Simulation summary

formula  space group  system  functional  remark  result
Sc<sub>2</sub>InN<sub>3</sub>  P-3m1, no. 164  Ge<sub>In</sub>, biaxial ε<sub>∥</sub> = +3% in (0001) ({111} in cubic indices), 1/4 substitution  revPBE  doubtful  total magnetization of the cell 0.003 μB; largest local spin magnetic moment μ<sub>spin</sub> 0.001 μB
ordered In<sub>0.5</sub>Al<sub>1.5</sub>O<sub>3</sub>  R3, no. 146  Sn<sub>In</sub>, 1-in-4 replacement  DFT (PBEsol)  -  total magnetization of the cell 0.924 μB; largest local spin magnetic moment μ<sub>spin</sub> 0.311 μB
(110) CoNiAl<sub>2</sub> surface  P4/mmm, no. 123  6.1-Å-thick slab  PET-OMat-S (machine-learned potential)  -  surface energy per unit area 1.77 J/m²
HfZrSe3Te  P3m1  neutral Se vacancy (site 3 of 3), 24-atom cell  r2SCAN+D3(BJ)  -  average nearest-neighbor outward relaxation at the defect site 0.055 Å; maximum atomic displacement in the host lattice 0.056 Å
VReSi4  C2/m, #12  (100) slab, slab thickness = 7.7 Å  DFT (PBEsol)  -  DOS near E<sub>F</sub> (about ±0.2 eV) 0.693 states/eV per atom
HgTiN2  P3m1  (11-20) surface, 3.4 Å film  AM05  -  E<sub>vac</sub> − E<sub>VBM</sub> 4.16 eV
(001) WMo<sub>2</sub>Si<sub>6</sub> surface  Immm, no. 71  9.6-Å-thick slab  DFT (PBE)  doubtful: it includes the strain energy of another functional's geometry  surface energy per unit area 2.69 J/m²
PbGe<sub>7</sub>  P3m1, no. 156  V<sub>Pb</sub><sup>0</sup>, 32-atom simulation cell, Pb-rich chemical potentials  DFT (PBEsol)  -  E<sub>form</sub> 0.46 eV
Ge2Si4C  Cm  Ga substituting for Ge (next to 2 Ge and 2 Si), 12.5% Ga  PBE+D3  -  DOS near E<sub>F</sub> (about ±0.4 eV) 0.086 states/eV per atom
(111) CaF2-type nickel disilicide surface  -  6.3-Å-thick slab  DFT (PBE)  -  surface energy per unit area 1.04 J/m²
HfZrCN  P3m1  Na substituting for Hf, 1 in 9  DFT (PBEsol)  -  energy of substitution 5.09 eV
ordered Mg<sub>0.5</sub>Zn<sub>0.5</sub>O  Pmn2<sub>1</sub>, no. 31  Al<sub>Zn</sub>, 1-in-8 replacement  DFT (PBEsol)  -  unit cell dimension a 3.259 Å; b lattice parameter 5.471 Å; cell parameter along the c axis 5.545 Å; average distance from the impurity site to the 4 nearest atoms 1.802 Å; volumetric strain based on volume per atom 0.077 %
niobium arsenide  I4<sub>1</sub>md, no. 109  -  rev-vdW-DF2  doubtful: it includes the strain energy of another functional's geometry  ΔH<sub>f</sub> -0.69 eV atom⁻¹
cadmium germanium nitride  P3m1, no. 156  -  DFT (PBEsol)  -  volume per atom 13.4 Å³/atom
ZnSnS3  R3c  -  PBE+D3(BJ)  -  volume per atom 20.0 Å³/atom
ordered InSe<sub>0.5</sub>S<sub>0.5</sub>  P6<sub>3</sub>mc, no. 186  two-dimensional structure, 1-layer slab  r2SCAN+D3(BJ)  doubtful: it includes the strain energy of another functional's geometry  ΔH<sub>f</sub> -0.66 eV atom⁻¹
ordered Al<sub>0.125</sub>In<sub>0.625</sub>Ga<sub>0.25</sub>Te<sub>0.375</sub>Se<sub>0.625</sub>  Pm, no. 6  -  DFT-LDA  doubtful: it includes the strain energy of another functional's geometry  ΔH<sub>f</sub> -0.39 eV atom⁻¹
(11-20) InGaAlP<sub>3</sub> surface  P3m1, no. 156  8.0-Å-thick slab  PET-OMat-S (machine-learned potential)  -  surface energy per unit area 0.67 J/m²
(001) Ti<sub>2</sub>NbCN<sub>2</sub> surface  Immm, no. 71  13.7-Å-thick slab  DFT (PBE)  -  workfunction 3.16 eV
(001) manganese ditelluride surface  Pa-3, no. 205  6.7-Å-thick slab  DFT (PBE)  doubtful  total magnetic moment per atom 1.10 μB/atom
TiWC2  R-3m  -  DFT (PBEsol)  -  unit cell dimension a 3.042 Å; cell parameter along the c axis 15.02 Å; density 10.59 g/cm^3; mean nearest-neighbour distance 2.153 Å; mean interatomic distance between tungsten and its 6 nearest neighbouring atoms 2.164 Å
ordered Mg<sub>0.5</sub>Cd<sub>0.5</sub>S<sub>0.5</sub>Te<sub>0.25</sub>Se<sub>0.25</sub>  Pm, no. 6  -  PW91  -  directionally averaged hole effective mass (harmonic mean) 0.420 m_e
collapsed tetragonal Ca122  -  -  SevenNet-l3i5 (machine-learned potential)  -  ΔH<sub>f</sub> -0.57 eV atom⁻¹
ordered Mg<sub>0.75</sub>Zn<sub>0.25</sub>S<sub>0.25</sub>Se<sub>0.25</sub>Te<sub>0.5</sub>  Pm, no. 6  -  DFT (PBEsol)  -  mean interatomic distance between magnesium and its 4 nearest neighbouring atoms 2.642 Å; mean interatomic distance between zinc and its 4 nearest neighbouring atoms 2.544 Å
HfSSe  C2/m  sheet, 2 layers  r2SCAN+D3(BJ)  -  E<sub>vac</sub> − E<sub>VBM</sub> 6.09 eV
ordered GaTe<sub>0.5</sub>Se<sub>0.5</sub>  P3m1, no. 156  -  PBE+D3(BJ)  -  ΔH<sub>f</sub> -0.40 eV atom⁻¹
Eu4Se3S  Pm-3m  -  DFT (PBE)  -  total magnetic moment per atom 3.50 μB/atom
KYOS  Pmm2, no. 25  V<sub>O</sub><sup>0</sup>, calculated in a cell of 32 atoms  vdW-DF-cx  -  calculated largest eigenvalue gap in the neighborhood of the Fermi level 0.906 eV; calculated ε(lowest unoccupied) − ε(highest occupied) 0.906 eV
MoGeSi  I4mm, no. 107  Ge<sub>Si</sub><sup>0</sup>, calculated in a cell of 27 atoms  DFT (PBEsol)  -  average nearest-neighbor outward relaxation at the defect site 0.019 Å; maximum atomic displacement in the host lattice 0.025 Å
Hf<sub>2</sub>ZrSnO<sub>8</sub>  I-42m, no. 121  -  SevenNet-0 (machine-learned potential)  -  volume per atom 11.6 Å³/atom
ZrScAg3Hg3  Pm  -  DFT-LDA  -  calculated band gap E<sub>g</sub> 0.00 eV
(110) VAl surface  P4/mmm, no. 123  3.8-Å-thick slab  DFT (PBE)  -  mean nearest-neighbour distance 2.598 Å; z<sub>max</sub> − z<sub>min</sub> of the slab's atomic positions 2.009 Å; separation of the closest pair of atoms 2.488 Å